1. PbTi$_3$O$_7$(001)/SrTiN$_2$(001): r2SCAN+rVV10 with HSE06 band edges E$_v$(PbTi$_3$O$_7$) - E$_v$(SrTiN$_2$) -1.41 eV, E$_c$(PbTi$_3$O$_7$) - E$_c$(SrTiN$_2$) -0.04 eV
2. P4/nmm LaCuOS(001) on P-43m Cu3NbSe4(100): r2SCAN+rVV10 with HSE06 band edges E$_v$(LaCuOS) - E$_v$(Cu$_3$NbSe$_4$) 0.90 eV, E$_c$(LaCuOS) - E$_c$(Cu$_3$NbSe$_4$) 1.60 eV
3. Pnma BaBr2(001) on P3221 SiO2(10-10): r2SCAN+rVV10 with HSE06 band edges E$_v$(BaBr$_2$) - E$_v$(SiO$_2$) 1.50 eV, E$_c$(BaBr$_2$) - E$_c$(SiO$_2$) -1.17 eV
4. Lu$_2$WO$_6$(100)/MoO$_3$(100): r2SCAN+rVV10 with HSE06 band edges E$_v$(Lu$_2$WO$_6$) - E$_v$(MoO$_3$) 2.12 eV, E$_c$(Lu$_2$WO$_6$) - E$_c$(MoO$_3$) 3.66 eV
5. K$_2$PaF$_7$(001)/YTaO$_4$(11$\bar{1}$): r2SCAN+rVV10 with HSE06 band edges E$_v$(K$_2$PaF$_7$) - E$_v$(YTaO$_4$) -2.24 eV, E$_c$(K$_2$PaF$_7$) - E$_c$(YTaO$_4$) -1.96 eV
6. SrZnO$_2$(001)/LaRhO$_3$(110): r2SCAN+rVV10 with HSE06 band edges E$_v$(SrZnO$_2$) - E$_v$(LaRhO$_3$) -0.97 eV, E$_c$(SrZnO$_2$) - E$_c$(LaRhO$_3$) 0.74 eV
7. tetragonal HfO$_2$(101)/La$_2$O$_2$Te(101): r2SCAN+rVV10 with HSE06 band edges E$_v$(HfO$_2$) - E$_v$(La$_2$O$_2$Te) -4.23 eV, E$_c$(HfO$_2$) - E$_c$(La$_2$O$_2$Te) -0.55 eV
8. SrF$_2$(111)/KLaS$_2$(0001): r2SCAN+rVV10 with HSE06 band edges E$_v$(SrF$_2$) - E$_v$(KLaS$_2$) -4.63 eV, E$_c$(SrF$_2$) - E$_c$(KLaS$_2$) 1.00 eV
9. RuSb$_2$(010)/KCl(100): r2SCAN+rVV10 with HSE06 band edges E$_v$(RuSb$_2$) - E$_v$(KCl) 2.17 eV, E$_c$(RuSb$_2$) - E$_c$(KCl) -3.90 eV
10. AgAlSe$_2$(110)/CdGeAs$_2$(110): r2SCAN+rVV10 (remark: not checked against measurements) E$_v$(AgAlSe$_2$) - E$_v$(CdGeAs$_2$) -0.85 eV, E$_c$(AgAlSe$_2$) - E$_c$(CdGeAs$_2$) 0.80 eV
11. Ge(110)/AlInP$_2$(112) [zincblende (110)], lattice match 2: r2SCAN+rVV10 with HSE06 band edges (remark: not checked against measurements) E$_v$(Ge) - E$_v$(AlInP$_2$) 1.30 eV, E$_c$(Ge) - E$_c$(AlInP$_2$) -0.21 eV
12. rhombohedral BaTiO$_3$(11$\bar{2}$0)/Sb$_2$Se$_3$(100): r2SCAN+rVV10 with HSE06 band edges E$_v$(BaTiO$_3$) - E$_v$(Sb$_2$Se$_3$) -1.57 eV, E$_c$(BaTiO$_3$) - E$_c$(Sb$_2$Se$_3$) 0.75 eV